When CaNiSiO4·H2O (space group Cc) is calculated with r2SCAN+U shifted to the HSE06 gap, the long-wavelength refractive index is 1.69, the electronic part of the relative permittivity (εel) is 2.85, the index of refraction at 589 nm is 1.71, the birefringence Δn at long wavelengths is 0.009, the Δn(589 nm) is 0.012 and the Abbe's number is 46.